Calculated properties

compound  space group  functional  shortest distance from La to its first shell of neighbours [Å]  longest distance from La to its first shell of neighbours [Å]
lanthanum yttrium oxide (La₄Y₂O₉)  #12  DFT-PBE  2.348  2.688